At the r2SCAN+U level, the strontium copper gallium oxide Sr<sub>7</sub>Cu<sub>16</sub>GaO<sub>24</sub> (P1, no. 1) shows a formation energy from the elements of -1.49 eV per atom.

At the r2SCAN+rVV10 level, InSbTe2 (R3m) shows an elongation of the crystal's equilibrium form of 1, an equilibrium crystal shape (ECS) flatness of 1.25, a fraction of the Wulff shape covered by the predominant {hkl} family of 30 %, a ⟨γ⟩_Wulff of 0.327 J/m², a formation energy E<sub>f</sub> of 5 nm NPs of -0.070 eV per atom and a sphericity Ψ of the equilibrium particle shape of 0.95.

At the DFT (r2SCAN) level, ordered Mg<sub>0.9375</sub>Cd<sub>0.0625</sub>Te<sub>0.5</sub>S<sub>0.5</sub>(10-1) surface (C2, no. 5) shows a specific surface energy of 0.66 J/m².

According to DFT-PBEsol, LiBa4CaSi8B4O28 (Fmm2) (remark: the magnetic order is undecided) has a net magnetization of 0.02 μB per atom.

According to DFT (r2SCAN), Li<sub>5</sub>GaGe<sub>2</sub>O<sub>8</sub>(10-1) surface (P2<sub>1</sub>, no. 4) has an ionization potential of 5.94 eV.

At the r2SCAN+rVV10 level, a (100) slab of lutetium tin oxide Lu<sub>2</sub>Sn<sub>2</sub>O<sub>7</sub> (Fd-3m, no. 227) (remark: a learned potential puts a cut that couldn't be used 0.27 J/m² lower) shows an ionization potential (semilocal DFT) of 4.45 eV and an electron affinity at the semilocal level of 1.00 eV.

According to derived from a search for surface states (r2SCAN), SrB2O4 (Pbcn) has a fraction of the bulk semilocal band gap retained at the surface of 94 %.

According to DFT (r2SCAN), the Zr-Cu-In compound Zr<sub>2</sub>Cu<sub>2</sub>In (P4/mbm, no. 127) (non-spin-polarized) has a density of 7.85 g/cm^3, a cohesive energy per atom of 4.64 eV per atom and a total density of states (TDOS) at E<sub>F</sub> of 0.629 per eV per atom.

At the the study of a defect (r2SCAN, against HSE06's band edges) level, interstitial Na in Zn2SiO4 (Pbca) shows a defect formation energy at mid-gap under the most favorable growth conditions of 0.38 eV and an interstitial formation energy at mid-gap (elemental reference) of -1.34 eV.

According to RPBE, a (110) slab of manganese vanadium germanide Mn<sub>2</sub>VGe (Fm-3m, no. 225) has a RPBE molecular adsorption energy of CO of -1.70 eV.

At the hybrid DFT (HSE06) level, thortveitite-type In<sub>2</sub>Ge<sub>2</sub>O<sub>7</sub> shows a calculated energy gap of 3.89 eV. In the lab, In2Ge2O7 (C2/m) shows a band gap of 4.43 eV.

At the PBEsol against the same mixture relaxed again level, Lu7Nb8VC16 (P-1) (compare: mixture) shows a ΔE vs. competing-phase mixture (PBEsol) of 33 meV/atom.

At the DFT (r2SCAN) level, the (041) surface of Zr3Co (Cmcm) shows an E<sub>vac</sub> − E<sub>F</sub> of 3.46 eV.

At the hybrid DFT (HSE06) level, Ag16ScAl7B8O32 (I-4) shows a calculated E<sub>g</sub> (with SOC) of 2.12 eV, a density of 6.00 g/cm^3 and a formation energy ΔE<sub>cp</sub> relative to the most competing phases of 81 meV/atom.

According to the study of adsorption in HSE06 (starting from r2SCAN's structures), the (10-14) surface of Sc2SiTe (R-3m) has a HSE06 adsorption energy of CO of -0.69 eV.

At the DFT (r2SCAN) level, a (023) slab of palladium telluride Pd<sub>5</sub>Te (C2/m, no. 12) shows an E<sub>vac</sub> − E<sub>F</sub> of 4.91 eV.

At the DFT (r2SCAN) level, the sodium iridium oxide NaIrO<sub>2</sub> (R-3m, no. 166) shows a bulk modulus B<sub>0</sub> of 132 GPa.

At the hybrid DFT (HSE06) level, the barium scandium oxide Ba<sub>3</sub>Sc<sub>2</sub>O<sub>6</sub> (I4/mmm, no. 139) shows a calculated smallest direct gap of 3.43 eV, a density of 5.41 g/cm^3 and a formation energy ΔE<sub>cp</sub> relative to the most competing phases of -12 meV/atom.

At the r2SCAN+rVV10 level, Ti<sub>3</sub>SiO (Cmcm, no. 63) shows a density of 4.84 g/cm^3, a formation energy ΔE<sub>cp</sub> relative to the most competing phases of -14 meV/atom, a cohesive energy per atom of 6.12 eV per atom and a total density of states (TDOS) at E<sub>F</sub> of 0.38 per eV per atom.

According to r2SCAN+rVV10, the Tb-In-Pb compound Tb<sub>2</sub>In<sub>3</sub>Pb<sub>3</sub> (P4mm, no. 99) has a cell volume per atom of 26.1 A^3/atom.

At the the study of a defect in HSE06 (with r2SCAN's lattice and size correction) level, O<sub>N</sub> in β-Si<sub>3</sub>N<sub>4</sub> (P6<sub>3</sub>/m, no. 176) shows a defect acceptor charge transition level (CTL) relative to E<sub>V</sub> from the HSE06 hybrid functional of 3.97 eV, a HSE06 depth of the defect's deepest level from the nearer band edge of 1.80 eV and a HSE06 donor transition level of the dopant below the conduction-band minimum of 1.80 eV.

At the optB86b-vdW level, LaBiO2I2 (Pmma) shows a formation energy from the elements of -1.99 eV per atom.

According to DFT (r2SCAN), ordered Hf<sub>0.75</sub>Zr<sub>0.25</sub>C(100) surface (Pm-3m, no. 221) (remark: on the HfC side of (100), N next to Hf, H to C) has a r²SCAN co-adsorption energy of adjacent NH<sub>3</sub> fragments of -0.49 eV.

According to DFT-PBEsol, the yttrium gold germanide Y<sub>2</sub>AuGe (Amm2, no. 38) has a bulk modulus B<sub>0</sub> of 89 GPa.

According to DFT (r2SCAN), ordered Hf<sub>0.5</sub>Ti<sub>0.5</sub>N (R-3m, no. 166) has a calculated energy gap of 0.00 eV.

According to DFT (r2SCAN), the strontium silver tin sulfide SrAg<sub>2</sub>SnS<sub>4</sub> (I222, no. 23) has a net magnetization of 0.00 μB per atom.

According to DFT (r2SCAN), the Ag-Au compound Ag<sub>6</sub>Au<sub>7</sub> (R-3m, no. 166) has a net magnetization of 0.00 μB per atom.

According to r2SCAN (on a learned potential's structures, which DFT didn't relax again where its forces were small, with any size correction from that potential's own relaxations), the zirconium tungsten nitride Zr<sub>3</sub>WN<sub>6</sub> (Cmc2<sub>1</sub>, no. 36) has an E<sub>m</sub> (Cu_i, lowest-barrier path) of 1.012 eV.

According to GW (G0W0@r2SCAN), SnHgRb2Te4 (#121) (start: r²SCAN) has a calculated energy gap of 1.62 eV.

At the DFT (r2SCAN) level, the chromium nickel germanide CrNi<sub>9</sub>Ge<sub>2</sub> (P4/mmm, no. 123) (remark: the magnetic order is undecided) shows a maximum atomic magnetic moment μ<sub>max</sub> of 2.27 Bohr magnetons, a magnetization of 0.17 T, an unsigned degree of spin polarisation at E<sub>F</sub> of 42 % and a ferromagnetic stabilization energy relative to the lowest competing magnetic order of 1 meV per magnetic atom.

At the DFT (r2SCAN) level, a (10-12) slab of titanium molybdenum carbide Ti<sub>4</sub>MoC<sub>5</sub> (P6<sub>3</sub>/mmc, no. 194) shows an E<sub>vac</sub> − E<sub>F</sub> of 4.02 eV.

According to DFT (r2SCAN), a (0001) slab of Ca-Ni-Ga compound Ca<sub>2</sub>NiGa (R3m, no. 160) (non-spin-polarized) has a specific surface energy of 0.30 J/m².